Simulation summary

W(NtBu)2(NMe2)2 adsorbed on a free monolayer of WS2, adsorbed as the whole molecule, 0.72 per square nanometre / r2SCAN+rVV10 / smallest interatomic distance between non-bonded adsorbate H and surface S atoms 2.87 Å / largest adsorption-induced change in C-H bond length 0.011 Å